DFT results

r2SCAN meta-GGA predicts that Mg5Ga3 (Cmmm) has an unscreened Drude plasma energy of 7.02 eV, a minimum unscreened ħω_p over polarizations of 6.73 eV, a ħω of the lowest plasmon of 12.72 eV, a −ε_1/ε_2 at 633 nm of 0.95, a solar-weighted absorptance of an optically thick sample of 19 % and a daylight transmittance of a 10 nm film of 13 %.
r2SCAN meta-GGA gives Y3Cu8Zn3 (Immm, no. 71) an imaginary part of the interband dielectric function at 0.5 eV of 119, an imaginary part of the interband dielectric function at 0.75 eV of 70, an imaginary part of the interband dielectric function at 1 eV of 47, an imaginary part of the interband dielectric function at 1.25 eV of 33, an imaginary part of the interband dielectric function at 1.5 eV of 22 and an imaginary part of the interband dielectric function at 2 eV of 13.
r2SCAN meta-GGA predicts that Y2RhAuGa4 (Amm2, no. 38) has a reflectance at 450 nm of 47 %, a reflectance at 550 nm of 52 %, a reflectance at 633 nm of 55 % and a reflectance at 650 nm of 55 %.
r2SCAN meta-GGA predicts that Hf2In (P63/mmc, no. 194) has a mean ε2 over 800–2500 nm (interband only, no Drude term) of 22.
r2SCAN meta-GGA gives PbEu(OH)2Br2 (Cm, no. 8) an electron m* (∥ a) of 0.45 m0, an effective electron mass in the b direction of 0.65 m0 and a m_e* (⊥ ab) of 15 m0.
r2SCAN meta-GGA gives NbMn2Pt (P4/mmm, no. 123) a density of states at the Fermi energy of 0.36 per eV per atom.
r2SCAN meta-GGA predicts that Ti2ON2 (P1, no. 1) has a m_e* at 11° from [111] of 0.90 m0, a m_e* at 16° from b of 0.95 m0 and a m_e* at 11° from [10−1] of 1.2 m0.
r2SCAN meta-GGA gives Nb2WPd (Cmmm, no. 65) an average partial charge on niobium by Bader partitioning of 0.62 e, an average partial charge on tungsten by Bader partitioning of -0.45 e and an average partial charge on palladium by Bader partitioning of -0.79 e.
r2SCAN meta-GGA predicts that Sc2FeRu4RhB2 (P4/mbm, no. 127) has an EFG V_zz (Sc) of 2.59 ×10²¹ V/m², an EFG asymmetry (Sc) of 0.49, an unsigned quadrupole coupling constant (QCC) of Sc of 13.8 MHz, a highest nuclear quadrupole resonance frequency of scandium of 2.89 MHz, an EFG V_zz (Fe) of -0.87 ×10²¹ V/m² and an EFG asymmetry (Fe) of 0.00.
r2SCAN+U gives FeB-type EuCu an average europium spin moment with its induced spin polarisation included of 7.37 μ_B.
r2SCAN meta-GGA gives Sc5As4S (Immm, no. 71) a density of states at the Fermi energy of 0.20 per eV per atom.
r2SCAN meta-GGA predicts that antiperovskite Mn3AgN has a density of states at the Fermi energy of 0.25 per eV per atom.
r2SCAN meta-GGA gives HfCu5Al7 (Imm2) (remark: metallic, and in good metals electrons carry most of the heat) a B/G of 1.61, a P-wave velocity V_P of 6.23 km/s, a v_t of 3.63 km/s, a v_m of 4.03 km/s, a T_Debye of 497 K and a κ_L,min of 1.3 W m-1 K-1.
r2SCAN+rVV10 gives La2AtBr5 (Pm) a centre of gravity of the occupied Br 4p states with respect to the top of the valence band of -2.15 eV.
r2SCAN+U+rVV10 gives Cs3K3MnBr8 (R-3m) a formation enthalpy of -1.83 eV per atom.
r2SCAN meta-GGA predicts that CaPd2Ge (Pnma, no. 62) has a mean ε2 over 800–2500 nm (interband only, no Drude term) of 27.